Calculated properties

Q: What does optB88-vdW give for the (100) face of PdNiInSb (space group Pmn2₁) (t_film = 5.5 Å)?
A: The near-Fermi-level density of states (DOS, window half-width ≈ 0.2 eV) is 0.573 states/eV per atom.

Task: estimate the DFT (LDA) result for a sheet of 3R-NbS2 (space group R3m) (5 layers).
Answer: near-Fermi-level density of states (DOS, window half-width ≈ 0.2 eV) 0.919 states/eV per atom

Task: estimate the DFT-PBE result for a (0001) film of Ag (about 12 Å thick, with Au for the outermost Ag).
Answer: near-Fermi-level density of states (DOS, window half-width ≈ 0.2 eV) 0.295 states/eV per atom

Task: estimate the DFT-PBE result for a (110)-oriented slab of cobalt (Co) (with a thickness of about 9 Å).
Answer: near-Fermi-level density of states (DOS, window half-width ≈ 0.2 eV) 1.107 states/eV per atom, electron spin polarization in an energy window around EF -73.25 % and maximum site-projected spin moment 1.843 μ_B

Task: estimate the optB88-vdW result for the (0001) surface of hcp Cu (space group P63/mmc) (12.3 Å film).
Answer: near-Fermi-level density of states (DOS, window half-width ≈ 0.2 eV) 0.338 states/eV per atom

Q: What does r²SCAN+D3(BJ) give for a sheet of ZrTiSe3Te (space group Pm) (1 layer) (remark: doubtful: differences from other cells or methods may come from unequal k-meshes, smearings or other settings)?
A: The near-Fermi-level density of states (DOS, window half-width ≈ 0.2 eV) is 0.159 states/eV per atom.

Task: estimate the DFT (LDA) result for a sheet of NbW2S5Se (space group Cm) (1 layer).
Answer: near-Fermi-level density of states (DOS, window half-width ≈ 0.2 eV) 0.399 states/eV per atom

Q: What does DFT-PBE give for the (010) face of ordered NiGe₀.₅Si₀.₅ (space group Pmc2₁) (t_film = 5.7 Å)?
A: The near-Fermi-level density of states (DOS, window half-width ≈ 0.2 eV) is 0.660 states/eV per atom.

Q: What does DFT-PBEsol give for the (10-10) surface of Sc2Al (space group P63/mmc) (8.4 Å film)?
A: The near-Fermi-level density of states (DOS, window half-width ≈ 0.2 eV) is 1.001 states/eV per atom.

Q: What does RPBE give for the (010) face of ordered NiP₀.₅As₀.₅ (space group C2/m) (t_film = 5.2 Å)?
A: The near-Fermi-level density of states (DOS, window half-width ≈ 0.2 eV) is 0.673 states/eV per atom.

Q: What does AM05 give for CrFeTe₂ (space group P3̄m1)?
A: The near-Fermi-level density of states (DOS, window half-width ≈ 0.2 eV) is 0.500 states/eV per atom, the mean carrier speed at the Fermi energy is 3.742 10⁵ m/s, the electron spin polarization in an energy window around EF is 63.10 % and the maximum site-projected spin moment is 3.041 μ_B.

Task: estimate the DFT-PBEsol result for Ge₃C (space group P6̄m2).
Answer: near-Fermi-level density of states (DOS, window half-width ≈ 0.2 eV) 0.239 states/eV per atom, Hill shear modulus 40.40 GPa, polycrystalline Young's modulus (Hill) 105.4 GPa, elastic stiffness c11 127.3 GPa, elastic stiffness c12 78.60 GPa and elastic stiffness c13 41.87 GPa

Task: estimate the rVV10 result for ScZr₃Si₄ (space group Imm2).
Answer: near-Fermi-level density of states (DOS, window half-width ≈ 0.2 eV) 0.445 states/eV per atom

Q: What does DFT-PBEsol give for the (001) surface of LaNiBN (space group P4/nmm) (7.4 Å film)?
A: The near-Fermi-level density of states (DOS, window half-width ≈ 0.2 eV) is 0.560 states/eV per atom.

Task: estimate the DFT-PBE result for the (112̄0) face of ordered Hf₀.₂₅Zr₀.₇₅ (space group P6̄m2) (t_film = 7.9 Å).
Answer: near-Fermi-level density of states (DOS, window half-width ≈ 0.2 eV) 0.980 states/eV per atom

Task: estimate the DFT-PBE result for AuCuCd₂Pb₂ (space group F222) (remark: doubtful).
Answer: near-Fermi-level density of states (DOS, window half-width ≈ 0.2 eV) 0.350 states/eV per atom